DFT results

## bare θ-TaN(0001), ending in Ta, reacted MoCl5 (split into Cl2Mo (on Ta) and 3 × Cl (on Ta)), at a coverage of 1.12/nm²
r2SCAN on r2SCAN+rVV10 geometries results
remark: the surface is metastable, as it has a lower form; other products may be lower
WF after adsorption: 4.93 eV

## a shorted capacitor of wurtzite Al0.67Sc0.33N (0001) between Mo(110) electrodes, 8 cation planes thick, ordered alloy with zigzag chains of the rarer cation, at -2% biaxial strain, bcc Mo strained to fit the film, abrupt single-domain model, at the interface that the polarization points away from
r2SCAN+rVV10 results
remark: not checked against measurements; the electrode is strained by up to 6.3%
surface density of contacts between the film's N and the electrode's Mo: 21.3 per nm²
d_min(N_film–Mo_electrode): 2.09 Å
mean contact distance between the film's nitrogen and the electrode's molybdenum atoms: 2.32 Å
surface density of contacts between the film's Al and the electrode's Mo: 15.1 per nm²
d_min(Al_film–Mo_electrode): 2.72 Å
mean contact distance between the film's aluminum and the electrode's molybdenum atoms: 2.95 Å

## OH adsorbed on the clean Cu(110) surface, 0.93 intact molecules per nm²
r2SCAN+rVV10 results
shortest O_ads–Cu_surf bond distance: 1.93 Å
largest change in O-H bond length on adsorption: -0.010 Å

## a-In–Ga–Zn–O with cation ratio In:Ga:Zn = 1:3:6, O atom (bonded to 4 Zn; 3.30 Å from the defect) at an O vacancy (charge 0; the missing O was bonded to 2 Ga and 1 Zn; nearest metals Ga at 1.0 Å, Ga at 2.0 Å, Zn at 2.4 Å, Zn at 3.1 Å and Zn at 3.6 Å)
HSE06 on r2SCAN geometries results
remark: such values missed their lab check; a learned potential made the glass
oxygen-17 quadrupolar coupling C_Q: -0.87 MHz

## a-HfAl2O5, one triplet O2 molecule, at one cell's bottleneck, in a ring of 4 Al, 1 Hf and 5 O atoms, centred 1.74 Å from the nearest atom of the undisturbed glass, closest contact O to O 2.27 Å
r2SCAN+rVV10 results
remark: not checked against measurements; a learned potential made the glass; the search can miss sites where the gas takes an electron or reacts; for the intact gas, which may also react with the glass
bottleneck energy of the easiest permeation path through the glass, relative to the permeant in vacuum: 3.11 eV
migration energy Em (deepest site to the peak of the lowest-barrier path across the glass): 1.76 eV
change in the permeation barrier due to zero-point motion: 0.07 eV

## a-InZnO (In:Zn = 1:5), O atom (bonded to 3 Zn; to 4 Zn without the defect; 1.54 Å from the defect) at interstitial H (charge +1; as a hydroxyl; nearest metals Zn at 2.2 Å, Zn at 2.4 Å, Zn at 2.5 Å, Zn at 2.6 Å and Zn at 3.0 Å)
HSE06 on r2SCAN geometries results
remark: such values missed their lab check; a learned potential made the glass; includes a lasting rearrangement of the glass; the sign means little, as η is near 1
oxygen-17 quadrupolar coupling C_Q: 2.43 MHz

## the reaction SiClOCH(CH3)2* → CH3CH(CH3)O* + SiCl* on Si/Ti-terminated C54-TiSi2(131) (axes a < b < c)
rev-vdW-DF2 results
O–Si distance in the transition state, breaking bond: 2.37 Å
abs(ν_imag) at the TS, rigid slab: 171 1/cm
net Bader charge on the adsorbate in the activated complex: -0.86 e
ZPVE correction to the forward barrier height: -0.02 eV

## OH-terminated amorphous InGaZnO4 (6.9 OH nm⁻²), band of the Al-Cl stretch of Cl bonded to Al (mixed with the Zn-O stretch of O bonded to Al and two Zn; one mode per cell) at the reacting site after the step O-H* + O-AlCl2* → (O)2AlCl* + HCl (earlier: AlCl3 monomer binds at O-H and loses Cl as HCl), 1.2 nm² supercell
GGA-PBEsol results
remark: one small patch, and a learned potential made the glass; other bonds also changed, which the equation doesn't show; the product may have lower forms
mean length of the bonds involved in the stretch: 2.168 Å

## α-Al2O3 [R-3c], N on O's site, net spin 1 μB at charge +2 and 0 μB at charge +1
HSE results
remark: the spin is unsure
double donor level (2+/+) above Ev: 1.12 eV
double donor level (2+/+) below Ec: 6.99 eV

## α-quartz SiO2 [P3221], S on O's site next to a vacancy of O, charge -1, spin 1/2, about C1 symmetry, nucleus: S with 2 Si at 2.07 to 2.15 Å, part of the defect, 2.15 Å from the atom with the most spin
r2SCAN on HSE06 geometries results
remark: a lower, rearranged state exists
³³S nuclear quadrupole coupling constant: -20.2 MHz
net unpaired spin inside the atomic Voronoi polyhedron: 0.028 electrons

## a-In–Ga–Zn–O with cation ratio In:Ga:Zn = 3:2:1, O atom (bonded to 1 In, 1 Ga and 1 Zn; 3.07 Å from the defect) at an O vacancy holding one H (charge +1; as H on metal; the missing O was bonded to 1 Ga and 3 Zn; nearest metals Ga at 1.8 Å, Zn at 2.1 Å, Zn at 2.4 Å, Zn at 2.5 Å and In at 3.2 Å)
r²SCAN results
remark: such values missed their lab check; a learned potential made the glass
oxygen-17 quadrupolar coupling C_Q: 3.63 MHz
asymmetry parameter η of the electric field gradient tensor: 0.82

## silicon (110) terminated by hydrogen on each top silicon atom, then given 6.4 more hydrogen atoms per nm², recoil ejection of SiH3 from the surface, COM kick to SiH3 along the outward normal, 1 Si-Si bond to slab, group's Si at depth 1.36 Å from topmost atom, A_cell = 1.25 nm², T = 0 K
r²SCAN results
remark: this method missed its lab check on differences between elements' cohesive energies
single-point removal energy of neutral SiH3 with no geometry optimization: 3.10 eV

## the transition state of the gas-phase protolysis SiCl3I + HI → SiCl2I2 + HCl, singlet path
ωB97X-D3(BJ) results
magnitude of the imaginary wavenumber: 405 1/cm
net charge of the first reactant fragment from Hirshfeld population analysis: 0.03 e

## gas-phase silylation MoHCp(CO)3 + Si2H6 → Mo(SiH3)Cp(CO)3 + SiH4
PW6B95-D3(BJ)//ωB97X-D3(BJ) results
remark: not checked against measurements
ΔrH(298 K): -45.1 kJ mol⁻¹

## a-InZnO (In:Zn = 1:2), Zn atom (neighbours O at 1.95, 2.01, 2.18 and 2.44 Å; H at 1.63 Å; nearest metal Zn at 2.65 Å; 1.63 Å from the defect) at interstitial H (charge -1; as H on metal; nearest metals Zn at 1.6 Å, Zn at 1.7 Å, In at 2.8 Å, Zn at 2.8 Å and Zn at 3.3 Å)
HSE06 on r2SCAN geometries results
remark: such values missed their lab check; a learned potential made the glass; usually not the lowest form at this charge
⁶⁷Zn NMR quadrupolar coupling parameter C_Q: 30.3 MHz
asymmetry parameter η of the electric field gradient tensor: 0.68

## fivefold site on the (01-12) surface of FeF3, reaction Fe* + F* + Hacac(g) → Fe(acac)* + HF(g) at a top Fe atom (originally bonded to 5 F), surface unit cell of 1.33 nm²
HSE06-D3(BJ)//r2SCAN+rVV10 results
remark: not checked against measurements
reaction energy of the ligand uptake step: -0.74 eV

## uncovered (111) face of iridium, C atom (in C7H9Ru; bonded to 2 H and 2 C) of the adsorbed product of the step Ru(EtCp)2 → Ru(EtCp)* + EtCp*, at a coverage of 0.98/nm²
RPBE ΔSCF on r2SCAN+rVV10 geometries results
remark: not checked against measurements; the product may have lower forms
core-level C 1s binding-energy shift (relative to C bonded to 2 H and 2 C in gaseous Ru(EtCp)2, after adding the adsorbate-free surface's work function): -0.19 eV

## aluminum nitride, substitutional Sc impurity at the Al site complexed with a substitutional Sc impurity at the Al site, energetically preferred configuration in each charge state
HSE results
remark: its two charges lie on unlike sites or axes; not checked against measurements
thermodynamic transition level ε(0/-1) relative to the valence band maximum at a hydrostatic volumetric strain of -1.5%: 5.263 eV
thermodynamic transition level ε(0/-1) relative to the valence band maximum at a hydrostatic volumetric strain of +1.5%: 5.159 eV
(0/-1) charge transition level above the VBM at -2% biaxial strain in the (001) plane: 5.339 eV
(0/-1) charge transition level above the VBM at +2% biaxial strain in the (001) plane: 5.037 eV
Fermi level above EV at which the stable charge state changes between 0 and -1, for the lowest-energy defect orientation at -1% strain under uniaxial stress along [100]: 5.227 eV
Fermi level above EV at which the stable charge state changes between 0 and -1, for the lowest-energy defect orientation at +1% strain under uniaxial stress along [100]: 5.176 eV

## cubic diamond (carbon), B substitutional complexed with an O substitutional, spin-1/2 center with charge 0, near-Cs symmetry
r2SCAN on HSE06 geometries results
total spin population on the B atoms: 0.00 electrons
total spin population on the C atoms: 0.91 electrons
total spin population on the O atoms: 0.09 electrons

## hafnium silicate [I41/amd], substitutional F impurity at the O site complexed with a Si antisite on the Hf site, energetically preferred configuration in each charge state
r²SCAN results
remark: not checked against measurements
lowest eigenvalue of the elastic dipole tensor in charge state +1, with the Fermi level at the VBM (positive for lattice expansion): -21.3 eV
intermediate principal component of the defect elastic dipole in charge state +1, Fermi energy at the valence-band maximum, positive for a defect that expands the host: -7.8 eV
largest principal value of the elastic dipole tensor in charge state +1 with the Fermi level at the VBM (positive for lattice expansion): 7.0 eV

## oxidation of the Si–H bond in SiH(OH)2-H by HO2⁻ in water, 3 more waters included explicitly, 1 mol dm⁻³ etchant, oxidation proceeds stepwise
PBE0-D3(BJ)/SMD//B3LYP-D4 results
remark: this method missed its lab check
activation free energy at 25 °C (largest rise from the reactants or any earlier minimum): 54.7 kJ mol⁻¹
log10(k_Eyring/s⁻¹) per bond at 25 °C with 1 mol/L etchant: 3.2

## silicon carbide [F-43m], uniaxial tension along [100] superimposed on a constant hydrostatic tensile stress of 2 GPa, other stress components relaxed, stress and strain relative to the hydrostatic state
r²SCAN results
volume strain εV in tension at ε = 15%: 10.5 %
volume strain εV in tension at ε = 17.5%: 12.6 %
volume strain εV in tension at ε = 20%: 15.0 %
volume strain εV in tension at ε = 22.5%: 17.6 %
volume strain εV in tension at ε = 25%: 20.4 %
volume strain εV in tension at ε = 27.5%: 23.6 %

## Mg diffusion along the coincidence interface of Cu(111) with bcc Ta(110), CSL-type match of 14:10 surface cells, in-plane rotation 10.2°, Ta strain 3.1% and -2.7%
r²SCAN results
remark: this method missed its lab check; an idealized interface
migration energy of the Mg–vacancy pair on Cu sites along [-101]: 1.27 eV
migration energy of the Mg–vacancy pair on Cu sites along [1-21]: 1.27 eV

## an extra Y atom in amorphous silicon oxycarbide with 9% C and no H, charge +1, Fermi level at mid-gap, mean over cells' lowest sites
DD-PBE0 on r2SCAN geometries results
remark: not checked against measurements; the glass is a bond-switching model
insertion energy relative to an isolated Y atom: -5.77 eV